formula & space group & system & method & remark & result \\
\hline
delafossite CuInO2 & R-3m & neutral Cu vacancy, Cu-rich & DFT (r2SCAN) & - & defect formation energy 1.17 eV \\
monoclinic Mn$_2$O$_{14}$P$_4$Si & C2/c & (001)-oriented surface, top layer O, then O and P, from the bulk band edges & r2SCAN+U & - & ionization potential 7.67 eV \\
Ca4Ru2O9 & P21/c & - & DFT (r2SCAN) & - & magnetization M 0.00 μB/atom \\
monoclinic Ba$_2$O$_8$Si$_3$ & P2$_1$ & fluorine at the oxygen position (F$_\text{O}$), Wyckoff position 2a at (0.15, 0.36, 0.35), chemical potentials most favourable to the defect & r2SCAN with HSE06 band edges & - & formation energy ΔE$_f$ with the Fermi level at the center of the bandgap 1.62 eV \\
alpha-As$_2$Mg$_3$ & - & hydrogen interstitial (H$_\text{i}$), under the most favorable growth conditions for the defect & r2SCAN with HSE06 band edges & - & formation energy ΔE$_f$ with the Fermi level at the center of the bandgap 1.50 eV \\
tetragonal Ba$_5$Sn$_3$ & I4/mcm & (101)-oriented surface, top layer Ba, then Ba and Sn & DFT (r2SCAN) & - & vacuum work function 2.08 eV \\
orthorhombic MgN$_2$Sn & - & erbium at the magnesium position (Er$_\text{Mg}$) & hybrid DFT (HSE06) & 4f levels left out & (+/0) charge transition level above the VBM 2.24 eV; (+/0) charge transition level below the CBM 0.03 eV \\
c-BN & - & pair made of magnesium at the boron position and silicon at the boron position (Mg$_\text{B}$–Si$_\text{B}$) & hybrid DFT (HSE06) & - & (+/0) charge transition level above the VBM 0.15 eV; (+/0) charge transition level below the CBM 5.64 eV \\
rhombohedral Ag$_2$GaPdY$_4$ & R-3m & (0001)-oriented surface, top layer Ag, then Y and, on the other side, top layer Y, then Pd & DFT (r2SCAN) & - & γ$_{avg}$ 1.22 J m-2; average isotropic surface stress (positive = tensile) 1.5 N/m \\
delta′-O$_3$SiSr & - & manganese at the strontium position (Mn$_\text{Sr}$), on the 4e position, fractional coordinates 0.26, 0.59, 0.34 & r2SCAN with HSE06 band edges & further charges may be stable & no. of unpaired electrons for defect charge +2 3; no. of unpaired electrons for defect charge +1 4; no. of unpaired electrons for defect charge 0 5; no. of unpaired electrons for defect charge -2 5 \\
monoclinic FeGe & - & (010)-oriented surface, top layer FeGe, then FeGe & DFT (r2SCAN) & - & mean of the two principal surface stresses (tension positive) 2.3 N/m \\
trigonal Ba$_3$CaO$_9$Ru$_2$ & P-3m1 & neutral missing barium atom (V$_\text{Ba}$), Wyckoff 2d, x = 1/3, y = 2/3, z = 0.33, barium-rich growth & DFT (r2SCAN) & - & unrelaxed defect formation energy 9.20 eV \\
wurtzite GaN & - & silver interstitial (Ag$_\text{i}$), under the most favorable growth conditions for the defect & r2SCAN with HSE06 band edges & further charges may be stable & formation energy ΔE$_f$ with the Fermi level at the center of the bandgap 6.80 eV \\
triclinic BiCuO$_8$W$_2$ & P-1 & (101)-oriented surface, top layer O, then O and O, from the bulk band edges & hybrid DFT (HSE06) & - & ionization potential 6.26 eV \\
cubic Y2O3 & Ia-3 & Ge on Y's site, site 8a at 0 0 0 & r2SCAN with HSE06 band edges & - & zero-phonon line for hole capture in charge state -1 3.11 eV; reorganization energy for hole capture by the q = -1 defect 1.27 eV; ⟨ħω⟩ (h⁺ capture, initial q = -1) 50 meV; lower limit of the Huang-Rhys parameter for hole capture at q = -1 25.4; classical barrier height E$_b$ for nonradiative h⁺ capture at q = -1 0.67 eV; peak emission energy E$_{em}$ for hole capture at charge -1 (if radiative) 1.85 eV \\
orthorhombic BaGe$_4$Rh$_2$S$_6$ & Pbca & (010)-oriented surface, top layer a half-occupied layer of Ba, then S, from the bulk band edges & DFT (r2SCAN) & - & ionization potential 2.39 eV \\
monoclinic Al$_{13}$Os$_4$ & C2/m & (010)-oriented surface, top layer Al13Os4, then Al13Os4 & DFT (r2SCAN) & - & mean of the two principal surface stresses (tension positive) 2.5 N/m \\
monoclinic AgCrP$_2$Se$_6$ & C2 & - & hybrid DFT (HSE06) & - & theoretical monolayer bandgap E$_g$ 1.78 eV \\
rhombohedral B$_4$C & R-3m & phosphorus at the carbon position (P$_\text{C}$), Wyckoff position 3a at (0, 0, 0), chemical potentials most favourable to the defect & r2SCAN with HSE06 band edges & - & formation energy ΔE$_f$ with the Fermi level at the center of the bandgap 2.96 eV \\
bixbyite In$_2$O$_3$ & Ia-3 & pair made of hafnium at the indium position and zinc at the indium position (Hf$_\text{In}$–Zn$_\text{In}$) & DFT (r2SCAN) & - & pair binding energy (energy cost of separating the pair) for Hf$_\text{In}$[+] + Zn$_\text{In}$[0] -> (Hf$_\text{In}$-Zn$_\text{In}$)[+] 0.14 eV; pair binding energy (energy cost of separating the pair) for Hf$_\text{In}$[+] + Zn$_\text{In}$[-] -> (Hf$_\text{In}$-Zn$_\text{In}$)[0] 0.47 eV \\
rhombohedral O$_9$Te$_4$ & R-3 & sulfur at the oxygen position (S$_\text{O}$), Wyckoff position 18f (0.03, 0.18, 0.9) & hybrid DFT (HSE06) & - & (4+/2+) charge transition level above the VBM 1.41 eV; (4+/2+) charge transition level below the CBM 2.17 eV; (2+/0) charge transition level above the VBM 1.41 eV; (2+/0) charge transition level below the CBM 2.16 eV \\
MgCdGe2As4 & I-4 & Li on Mg's site & hybrid DFT (HSE06) & - & (0/-) charge transition level above the VBM 0.02 eV; (0/-) charge transition level below the CBM 1.09 eV \\
Si$_{1.889}$Te$_{1.111}$N$_4$ & P6$_3$/m & random solid solution & hybrid DFT (HSE06) & The cell didn't keep the structure that is given, since its atoms moved up to 1.8 Å from their sites, so its values are those of a distorted form & theoretical band gap including spin-orbit coupling 2.04 eV \\
GaBi & P4/nmm & - & r2SCAN+rVV10 & - & bulk interlayer spacing 10.27 Å; d$_{min}$ (interlayer, atom to atom) 4.11 Å \\
MgAl2Se4 & R-3m & Se vacancy, site 6c at 0 0 0.3 & r2SCAN+rVV10 with HSE06 band edges & further charges may be stable & no. of unpaired electrons for defect charge +2 0.00; no. of unpaired electrons for defect charge +1 1; no. of unpaired electrons for defect charge 0 0.00 \\
orthorhombic HfLiRbS$_3$ & Cmcm & magnesium at the lithium position (Mg$_\text{Li}$) & r2SCAN with HSE06 band edges & further charges may be stable & (+/0) charge transition level above the VBM 2.50 eV; (+/0) charge transition level below the CBM 0.02 eV \\
LiYCu2P2 & P-3m1 & (0001) surface, ending in half a plane of Li over Cu & DFT (r2SCAN) & - & mean of the two principal surface stresses (tension positive) 0.6 N/m \\
trigonal In$_2$O$_6$Te & P321 & missing oxygen atom (V$_\text{O}$), 6g (0.13, 0.59, 0.27), in the defect's most favourable growth limit & r2SCAN with HSE06 band edges & further charges may be stable & defect formation energy ΔH$_D$,q (q = +2, E$_F$ = E$_V$) -2.54 eV; defect formation energy ΔH$_D$,q (q = +1, E$_F$ = E$_V$) -0.54 eV; defect formation energy ΔH$_D$,q (q = 0, E$_F$ = E$_V$) 1.65 eV \\
AlO$_3$Y perovskite & - & - & r2SCAN with HSE06 band edges & - & Fermi-level limit for hole doping measured upward from the top of the valence band 0.87 eV; n-type doping limit (E$_{CBM}$ − E$_F$) 1.70 eV \\
rhombohedral Cu$_3$SeTe$_3$V & R3m & (11-20)-oriented surface, top layer a half-occupied layer of Cu$_2$Te$_2$, then CuVTeSe, from the bulk band edges & hybrid DFT (HSE06) & - & electron affinity (EA) 3.51 eV \\
triclinic Nb$_3$O$_{24}$Sc$_{11}$ & P1 & missing scandium atom (V$_\text{Sc}$), Wyckoff position 1a at (0.02, 0.8, 0.68), chemical potentials most favourable to the defect & r2SCAN with HSE06 band edges & - & formation energy ΔE$_f$ with the Fermi level at the center of the bandgap 2.43 eV \\
orthorhombic Bi$_2$O$_5$Si & Cmc2$_1$ & tin at the bismuth position (Sn$_\text{Bi}$) & r2SCAN with HSE06 band edges & further charges may be stable & 300 K emission peak width (FWHM) for capture of a VBM hole by the -1 charge state 0.64 eV \\